Task: estimate the PBEsol ΔSCF on r2SCAN+rVV10 geometries result for an Al atom (bonded to 3 Cl, and to O of the surface) of intact adsorbed AlCl3 on α-cristobalite SiO2(101) with 2.4 OSiMe3 and 2.4 OH per nm² (coverage 0.61 per nm²) (remark: its lab check passed, but had no case like this; one of several forms of this termination; its calibration, in a metal, may not carry over).
Answer: binding energy E_b of the aluminum 2p3/2 level with respect to the vacuum level of the surface without adsorbates (calibrated to one measured line) 80.03 eV

Q: What does r2SCAN ΔSCF on r2SCAN+rVV10 geometries give for an Al atom (in C2H5Al; bonded to C, and to 3 Si and 3 Co of the surface) of reacted AlEt3 (split into C2H5Al (on Co and Si) and 2 × C2H5 (on Si)) on CoSi2(111) (bare, Si-Co-Si termination) (adsorbed at a surface density of 0.91 × 10¹⁴ per cm²) (remark: its lab check passed, but had no case like this; its calibration, in a metal, may not carry over; other products may be lower)?
A: The Fermi-referenced Al 2p3/2 XPS binding energy calibrated to a single measured peak is 72.51 eV.

Task: estimate the r2SCAN ΔSCF on r2SCAN+rVV10 geometries result for a surface Al atom (bonded to 6 Ni and 4 Al, and to Br of the adsorbate; 0.1 Å above the adsorbate-free surface's top heavy atom; one of 4 alike) beside intact adsorbed TiBr4 on NiAl(110) (clean surface) (adsorbed at a surface density of 1.08 × 10¹⁴ per cm²) (remark: its lab check passed, but had no case like this; its calibration, in a metal, may not carry over).
Answer: Fermi-referenced Al 2p3/2 XPS binding energy calibrated to a single measured peak 72.76 eV

Task: estimate the HSE06 ΔSCF on r2SCAN+rVV10 geometries result for a surface Al atom (bonded to 3 N, and to S of the adsorbate; level with the adsorbate-free surface's top heavy atom; Al-N 1.85 to 1.91 Å, Al-adsorbate S 2.39 Å) beside reacted EtSH (split into C2H5S (on Al) and H (on N)) on AlN(10-10) (clean surface) (adsorbed at a surface density of 1.08 × 10¹⁴ per cm²) (remark: its lab check passed, but had no case like this; its calibration, in a metal, may not carry over; other products may be lower).
Answer: binding energy E_b of the aluminum 2p3/2 level with respect to the vacuum level of the surface without adsorbates (calibrated to one measured line) 78.37 eV

Task: estimate the r2SCAN ΔSCF on r2SCAN+rVV10 geometries result for a surface Al atom (bonded to 3 O, and to O of the adsorbate; 0.3 Å above the adsorbate-free surface's top heavy atom) beside intact adsorbed MoOCl4 on bare α-Al2O3(0001) (coverage 0.73 per nm²) (remark: its lab check passed, but had no case like this; partly dissociated, with a bond stretched by over 18%; its calibration, in a metal, may not carry over; a bond of the surface opens).
Answer: binding energy E_b of the aluminum 2p3/2 level with respect to the vacuum level of the surface without adsorbates (calibrated to one measured line) 78.81 eV

Q: What does r2SCAN ΔSCF on r2SCAN+rVV10 geometries give for a surface Al atom (bonded to 6 Al, and to Cl and Zr of the adsorbate; 0.3 Å above the adsorbate-free surface's top heavy atom; one of 2 alike) beside intact adsorbed ZrCl4 on clean Al(111) (adsorbed at a surface density of 0.91 × 10¹⁴ per cm²) (remark: its lab check passed, but had no case like this)?
A: The Fermi-referenced Al 2p3/2 XPS binding energy calibrated to a single measured peak is 73.13 eV, the ΔE_B(Al 2p3/2) relative to the substrate line is 0.48 eV, the initial-state Al 2p3/2 chemical shift referenced to the substrate signal is 0.46 eV and the final-state component of the Al 2p3/2 CLS (referenced to the substrate line) is 0.02 eV.

Task: estimate the PBEsol ΔSCF on r2SCAN+rVV10 geometries result for a surface Al atom (bonded to 6 Ru and 3 Al, and to Cl of the adsorbate; level with the adsorbate-free surface's top heavy atom; one of 2 alike) beside reacted GaCl3 (split into ClGa (on Ru) and 2 × Cl (on Al and Ru)) on RuAl(110) (clean surface) (adsorbed at a surface density of 1.00 × 10¹⁴ per cm²) (remark: its lab check passed, but had no case like this; its calibration, in a metal, may not carry over; other products may be lower).
Answer: Fermi-referenced Al 2p3/2 XPS binding energy calibrated to a single measured peak 72.31 eV

Q: What does PBEsol ΔSCF on r2SCAN+rVV10 geometries give for an Al atom (bonded to O and 2 C) of gaseous isopropoxodimethylaluminium (AlMe2(OiPr)) (molecule in vacuo) (remark: its lab check passed, but lacked some of these elements; its calibration, in a metal, may not carry over)?
A: The Al 2p3/2 core-electron binding energy (CEBE) relative to vacuum after calibration to a single measured line is 79.37 eV.

Q: What does PBEsol ΔSCF on r2SCAN+rVV10 geometries give for an Al atom (bonded to 3 C, and to O of the surface) of intact adsorbed AlEt3 on 4H-SiC(0001) surface with one OH bonded to each topmost Si atom (adsorbed at a surface density of 1.02 × 10¹⁴ per cm²) (remark: its lab check passed, but had no case like this; an idealized termination; its calibration, in a metal, may not carry over)?
A: The binding energy E_b of the aluminum 2p3/2 level with respect to the vacuum level of the surface without adsorbates (calibrated to one measured line) is 76.90 eV.

Task: estimate the RPBE ΔSCF on r2SCAN+rVV10 geometries result for an Al atom (in C2H5Al; bonded to C, and to 4 W of the surface) of reacted AlEt3 (split into C2H5Al (on W) and 2 × C2H5 (on W)) on clean W(110) (adsorbed at a surface density of 0.88 × 10¹⁴ per cm²) (remark: its lab check passed, but had no case like this; its calibration, in a metal, may not carry over; other products may be lower).
Answer: Fermi-referenced Al 2p3/2 XPS binding energy calibrated to a single measured peak 71.90 eV

Q: What does r2SCAN ΔSCF on r2SCAN+rVV10 geometries give for an Al atom (in C3H9AlNO; bonded to O and N, and to 3 N of the surface) of the adsorbed product of the step N-AlMe(OiPr)* + NH3 → N-Al(NH2)(OiPr)* + CH4 (earlier: AlMe2(OiPr) monomer binds at N-H and loses Me as CH4) on β-Si3N4 (0001) facet functionalized with NH2 at 6.0/nm² and NH at 6.0/nm² (adsorbed at a surface density of 0.67 × 10¹⁴ per cm²) (remark: its lab check passed, but had no case like this; its calibration, in a metal, may not carry over; the product may have lower forms)?
A: The binding energy E_b of the aluminum 2p3/2 level with respect to the vacuum level of the surface without adsorbates (calibrated to one measured line) is 77.48 eV.

Q: What does PBEsol ΔSCF on r2SCAN+rVV10 geometries give for an Al atom (in CH3AlCl; bonded to C and Cl, and to Ni and Si of the surface) of reacted AlMe2Cl (split into CH3AlCl (on Ni and Si) and CH3 (on Si)) on clean (010) face of orthorhombic NiSi (Pnma, shortest axis b) (adsorbed at a surface density of 0.89 × 10¹⁴ per cm²) (remark: its lab check passed, but had no case like this; the thin slab distorts; the surface is metastable, as it has a lower form; its calibration, in a metal, may not carry over; other products may be lower)?
A: The Fermi-referenced Al 2p3/2 XPS binding energy calibrated to a single measured peak is 72.86 eV.

Task: estimate the HSE06 ΔSCF on r2SCAN+rVV10 geometries result for an Al atom (bonded to 3 C, and to O of the surface) of intact adsorbed AlMe3 on a-HfO2 functionalized with OH at 6.7 groups/nm² (adsorbed at a surface density of 0.84 × 10¹⁴ per cm²) (remark: its lab check passed, but had no case like this; one small patch, and a learned potential made the glass; its calibration, in a metal, may not carry over; a bond of the surface opens).
Answer: binding energy E_b of the aluminum 2p3/2 level with respect to the vacuum level of the surface without adsorbates (calibrated to one measured line) 77.14 eV

Q: What does r2SCAN ΔSCF on r2SCAN+rVV10 geometries give for an Al atom (bonded to 2 C and Cl, and to 3 Cu of the surface) of intact adsorbed AlMe2Cl on clean Cu(111) (adsorbed at a surface density of 1.14 × 10¹⁴ per cm²) (remark: its lab check passed, but had no case like this; its calibration, in a metal, may not carry over)?
A: The Fermi-referenced Al 2p3/2 XPS binding energy calibrated to a single measured peak is 72.56 eV.

Q: What does r2SCAN ΔSCF on r2SCAN+rVV10 geometries give for an Al atom (in C4H10Al; bonded to 2 C, and to 4 Mo of the surface) of reacted AlEt3 (split into C4H10Al (on Mo) and C2H5 (on Mo)) on clean Mo(110) (adsorbed at a surface density of 0.89 × 10¹⁴ per cm²) (remark: its lab check passed, but had no case like this; its calibration, in a metal, may not carry over; other products may be lower)?
A: The Fermi-referenced Al 2p3/2 XPS binding energy calibrated to a single measured peak is 72.12 eV.